DFT results

HSE run on ZrNiSi2 (Cmcm), (001) surface, 13.4 Å film finished: WF = 4.47 eV